First-principles data

| Crystal | Symmetry | observed | Functional | Remark | Bulk modulus B [GPa] |
|---|---|---|---|---|---|
| ZnSnO3 | R32 | - | rigid-ion Morse (force field) | - | 160 |
| InGaNSb | Pmm2 | - | MACE-MPA-0 (machine-learned potential) | doubtful: it relaxed to a cell whose proportions differ from the given one's by over 8% | 57 |
| ordered Si0.5Ge0.5 | Imm2 | - | DFT-PBEsol | - | 82 |
| SnSi5C4Ge2 | P3m1 | - | GFN1-xTB (tight binding) | - | 126 |
| LaBiAl2O6 | P4/mmm | - | MACE-MPA-0 (machine-learned potential) | - | 197 |
| dhcp Cu | - | Cu (Fm-3m): bulk modulus = 137 GPa (300 K) | SevenNet-l3i5 (machine-learned potential) | - | 158 |
| AgNiAl2 | R3m | - | EAM (force field) | doubtful: it relaxed to a cell whose proportions differ from the given one's by over 8% | 107 |
| InN | - | bulk modulus = 140 GPa (wurtzite, 300 K, adiabatic, derived from measured elastic constants) | DFT-PBE | - | 122 |
| Ta2SiC | P4/mmm | - | DFT-r2SCAN | - | 223 |
| ordered HgSe0.5Te0.5 | P3m1 | - | DFT-PBE | - | 37 |
| InBP2 | P3m1 | - | MACE-MPA-0 (machine-learned potential) | - | 70 |
| In5AlN5P | P3m1 | - | MACE-MPA-0 (machine-learned potential) | - | 109 |